Calculated properties

Crystal	Case	Theory	Remark	¹⁴N isotropic hyperfine coupling constant [MHz]	¹⁴N anisotropic hyperfine constant b (A∥ = a + 2b) [MHz]
wurtzite AlN	Al-site Si paired with a N vacancy defect, charge -1, spin 1/2, about Cs symmetry, nucleus: N with 4 Al at 1.86 to 1.93 Å, 3.52 Å from the atom with the most spin, mean of 2 alike	r2SCAN on HSE06 geometries	in a test radical the isotropic part was over 25% off the all-electron value	28.1	2.47